Computed values

When S diffusion along the Σ13 (431)[-111] symmetric tilt grain boundary in fcc Cu is calculated with r²SCAN (remark: this method missed its lab check), the activation energy including any defect formation (along [2-57]) is 1.33 eV.

When bulk diffusion of H in W is calculated with r²SCAN (remark: this method missed its lab check), the activation energy including any defect formation is 0.22 eV.

We ran RPBE on B migration along the Σ5 (310)[001] symmetric tilt grain boundary in fcc Ir (remark: the same calculation in r2SCAN missed its lab check) and found that its activation energy including any defect formation (along [001]) is 1.02 eV, its activation energy including any defect formation (along [1-30]) is 0.95 eV, its activation energy in the easiest direction minus the bulk's is -1.31 eV and its activation energy in the easiest direction minus the bulk's, plus the segregation energy is -2.90 eV.

We ran RPBE on diffusive transport of aluminum along the Σ5[001](310) symmetric tilt GB in molybdenum (bcc) (remark: the same calculation in r2SCAN missed its lab check) and found that its activation energy including any defect formation (along [001]) is 2.54 eV, its activation energy including any defect formation (along [1-30]) is 2.54 eV, its activation energy in the easiest direction minus the bulk's is -1.44 eV and its activation energy in the easiest direction minus the bulk's, plus the segregation energy is -1.56 eV.